{"formula": "SiC (carborundum)", "sg": "#187", "xc": "DFT-PBEsol", "density of states within about 0.2 eV of the Fermi level [states/eV per atom]": 0.283, "mean Fermi velocity [10⁵ m/s]": 10.85, "energy relative to the R3m structure [meV/atom]": 1233}
{"formula": "GaBP2", "sg": "P-4m2", "xc": "SevenNet-l3i5 (machine-learned potential)", "formation energy [eV per atom]": -0.28}
{"formula": "LiGaCl4 (lithium tetrachlorogallate)", "case": "sheet", "xc": "DFT-PBE", "ionization potential [eV]": 7.84}
{"formula": "Pb4S3Se", "sg": "#65", "case": "(001) in-plane biaxial strain of +3%", "xc": "DFT-PBE", "remark": "without LO-TO splitting", "highest zone-center phonon frequency [cm⁻¹]": 206}
{"formula": "VTaZrSc", "sg": "#25", "case": "(001) in-plane biaxial strain of +2.25%", "xc": "PW91", "density of states within about 0.2 eV of the Fermi level [states/eV per atom]": 1.177, "mean Fermi velocity [10⁵ m/s]": 2.984}
{"formula": "W4Se5Te3", "sg": "Cm", "case": "+3.6% shear strain between [100] and [010]", "xc": "DFT-PBE", "remark": "doubtful", "mean electron effective mass [electron masses]": 0.43}
{"formula": "ScMnWO6", "sg": "C2/c", "xc": "PBE+U", "formation energy [eV per atom]": -2.62}
{"formula": "PdWS2Se2", "sg": "P2/m", "xc": "DFT (LDA)", "density of states within about 0.2 eV of the Fermi level [states/eV per atom]": 0.558}